Calculated properties

| compound | system | theory | remark | relative energy with respect to the ferroelectric Pca2_1 phase [meV per formula unit] |
|---|---|---|---|---|
| monoclinic P21/c HfO2 co-doped with Lu (6.25%) and Nb (6.25%) on the cation sublattice | cell and ions relaxed to zero stress, single Hf28Lu2Nb2O64 SQS cell | HSE06 on r²SCAN+rVV10 geometries | not checked against measurements | -63.5 |